Calculated properties

Q: What does PBEsol give for Al₆CuNi₂Rh₃ (C2/m, monoclinic)?
A: The lowest optical phonon at the zone centre (negative if imaginary) is 78.53 cm⁻¹.

Q: What does PBEsol give for Zr₂HfSc (Pnma, orthorhombic)?
A: The lowest optical phonon at the zone centre (negative if imaginary) is 52.60 cm⁻¹.

Task: estimate the EAM (force field) result for Cu₄NiPt₅ (P4/mmm, tetragonal).
Answer: lowest optical phonon at the zone centre (negative if imaginary) 39.52 cm⁻¹

Q: What does EAM (force field) give for CoFe₃Ta₂ (P6₃/mmc, hexagonal)?
A: The lowest optical phonon at the zone centre (negative if imaginary) is 82.70 cm⁻¹.

Q: What does r2SCAN give for Mn₂LaGeSi (I4mm, tetragonal) (remark: doubtful)?
A: The lowest optical phonon at the zone centre (negative if imaginary) is 127.4 cm⁻¹.

Q: What does MACE-MPA-0 (machine-learned potential) give for Cd₂MgSSe₂ (Cmc2₁, orthorhombic)?
A: The lowest optical phonon at the zone centre (negative if imaginary) is 40.14 cm⁻¹.

Task: estimate the PET-OMat-S (machine-learned potential) result for SnAg₂Te₃ (Fdd2, orthorhombic).
Answer: lowest optical phonon at the zone centre (negative if imaginary) 18.75 cm⁻¹

Q: What does PBEsol give for IrGe₂ (Fm3̄m, cubic)?
A: The lowest optical phonon at the zone centre (negative if imaginary) is 168.2 cm⁻¹.